DFT results

| compound | system | theory | remark | result |
|---|---|---|---|---|
| Li/B co-substituted wurtzite ZnO with cation-site fractions of 8.33% Li and 8.33% B | unstressed single-domain crystal, disorder represented by a single Zn<sub>40</sub>Li<sub>4</sub>B<sub>4</sub>O<sub>48</sub> quasirandom cell | r2SCAN+rVV10 | not checked against measurements | e33 piezoelectric coefficient 1.47 C/m²; e31 piezoelectric coefficient -0.40 C/m²; e15 piezoelectric coefficient -0.44 C/m²; thin-film piezoelectric stress constant e31,f (clamped) -1.09 C/m² |
| Pca2₁ HfO<sub>2</sub> with La on 3.12% and Nb on 3.12% of the cation sites | unstressed, one Hf<sub>30</sub>LaNbO<sub>64</sub> special quasi-random structure, single-domain, long axis labelled 1, positive 3 along the polarization relative to the fluorite parent phase | r2SCAN+rVV10 | not checked against measurements | e33 piezoelectric coefficient -1.51 C/m²; e31 piezoelectric coefficient -1.82 C/m²; e32 piezoelectric coefficient -1.50 C/m²; e15 piezoelectric coefficient -0.25 C/m²; e24 piezoelectric coefficient 0.68 C/m² |
| wurtzite Al<sub>0.75</sub>Sc<sub>0.25</sub>N with zirconium substituted on 6.25% of cation sites and a compensating cation-vacancy concentration of 2.08% of cation sites | (0001) film, -1% biaxial strain, one Al<sub>32</sub>Sc<sub>12</sub>Zr<sub>3</sub>N<sub>48</sub> SQS, single-domain | PBEsol | not checked against measurements | e33 piezoelectric coefficient 2.68 C/m²; e31 piezoelectric coefficient -0.72 C/m²; e15 piezoelectric coefficient -0.29 C/m²; thin-film piezoelectric stress constant e31,f (clamped) -2.36 C/m² |
| w-Ga<sub>0.75</sub>Sc<sub>0.25</sub>N:Y with Y at 12.5% of cation sites | unstressed single-domain crystal, disorder represented by a single Ga<sub>30</sub>Sc<sub>12</sub>Y<sub>6</sub>N<sub>48</sub> quasirandom cell | HSE06 | not checked against measurements | e33 piezoelectric coefficient 2.15 C/m²; e31 piezoelectric coefficient -0.60 C/m²; e15 piezoelectric coefficient -0.24 C/m²; thin-film piezoelectric stress constant e31,f (clamped) -1.88 C/m² |
| Ca/Si co-substituted wurtzite AlN with cation-site fractions of 16.7% Ca and 16.7% Si | (0001) film, 0% biaxial strain, one Al<sub>32</sub>Ca<sub>8</sub>Si<sub>8</sub>N<sub>48</sub> SQS, single-domain | r2SCAN+rVV10 | not checked against measurements | e33 piezoelectric coefficient 1.04 C/m²; e31 piezoelectric coefficient -0.58 C/m²; e15 piezoelectric coefficient -0.36 C/m²; thin-film piezoelectric stress constant e31,f (clamped) -0.93 C/m² |
| wurtzite AlN with Be on 4.17% of the cation sites and Zr on 4.17% of the cation sites | stress-free, one quasi-random Al44Be2Zr2N48 cell, single domain | HSE06 | not checked against measurements | e33 piezoelectric coefficient 1.69 C/m²; e31 piezoelectric coefficient -0.60 C/m²; e15 piezoelectric coefficient -0.30 C/m²; thin-film piezoelectric stress constant e31,f (clamped) -1.16 C/m² |
| w-GaN:B with B at 25% of cation sites | unstressed single-domain crystal, disorder represented by a single Ga<sub>36</sub>B<sub>12</sub>N<sub>48</sub> quasirandom cell | r²SCAN | not checked against measurements | e33 piezoelectric coefficient -0.10 C/m²; e31 piezoelectric coefficient -0.34 C/m²; e15 piezoelectric coefficient -0.15 C/m²; thin-film piezoelectric stress constant e31,f (clamped) -0.31 C/m² |
| polar orthorhombic (Pca21) Hf0.5Zr0.5O2 with Dy on 6.25% of the cation sites and compensating vacancies on 1.56% of the O sites | stress-free, one quasi-random Hf15Zr15Dy2O63 cell, single domain, axis 1 the long one and 3 along the polarization as counted from fluorite | r²SCAN | not checked against measurements | e33 piezoelectric coefficient -1.28 C/m²; e31 piezoelectric coefficient -1.56 C/m²; e32 piezoelectric coefficient -1.58 C/m²; e15 piezoelectric coefficient -0.25 C/m²; e24 piezoelectric coefficient 0.65 C/m² |
| Pca2₁ Hf<sub>0.5</sub>Zr<sub>0.5</sub>O<sub>2</sub> with Lu on 6.25% and Ta on 6.25% of the cation sites | unstressed, one Hf<sub>14</sub>Zr<sub>14</sub>Lu<sub>2</sub>Ta<sub>2</sub>O<sub>64</sub> special quasi-random structure, single-domain, long axis labelled 1, positive 3 along the polarization relative to the fluorite parent phase | r²SCAN | not checked against measurements | e33 piezoelectric coefficient -1.36 C/m²; e31 piezoelectric coefficient -1.98 C/m²; e32 piezoelectric coefficient -1.63 C/m²; e15 piezoelectric coefficient -0.31 C/m²; e24 piezoelectric coefficient 0.69 C/m² |
| wurtzite Al0.75Sc0.25N with Gd on 4.17% of the cation sites | stress-free, one quasi-random Al34Sc12Gd2N48 cell, single domain | r²SCAN | not checked against measurements | e33 piezoelectric coefficient 2.11 C/m²; e31 piezoelectric coefficient -0.68 C/m²; e15 piezoelectric coefficient -0.29 C/m²; thin-film piezoelectric stress constant e31,f (clamped) -1.76 C/m² |
| Hf<sub>0.5</sub>Zr<sub>0.5</sub>O<sub>2</sub> (polar orthorhombic Pca2₁) doped with Mg on 3.12% of the cation sublattice and charge-balanced by vacancies on 1.56% of O sites | Zr<sub>16</sub>Hf<sub>15</sub>MgO<sub>63</sub> SQS (one configuration), (001) film, in-plane strain +3% biaxial, single domain, long axis labelled 1, polarization axis labelled 3 with its sense taken from the fluorite parent | r2SCAN+rVV10 | not checked against measurements | e33 piezoelectric coefficient -2.36 C/m²; e31 piezoelectric coefficient -3.82 C/m²; e32 piezoelectric coefficient -2.27 C/m²; e15 piezoelectric coefficient -0.71 C/m²; e24 piezoelectric coefficient 0.34 C/m² |
| Hf<sub>0.5</sub>Zr<sub>0.5</sub>O<sub>2</sub> (polar orthorhombic Pca2₁) doped with Zn on 6.25% of the cation sublattice and charge-balanced by vacancies on 3.12% of O sites | unstressed, one Hf<sub>15</sub>Zr<sub>15</sub>Zn<sub>2</sub>O<sub>62</sub> special quasi-random structure, single-domain, long axis labelled 1, positive 3 along the polarization relative to the fluorite parent phase | HSE06 | not checked against measurements | e33 piezoelectric coefficient -0.82 C/m²; e31 piezoelectric coefficient -1.29 C/m²; e32 piezoelectric coefficient -1.23 C/m²; e15 piezoelectric coefficient -0.09 C/m²; e24 piezoelectric coefficient 0.63 C/m² |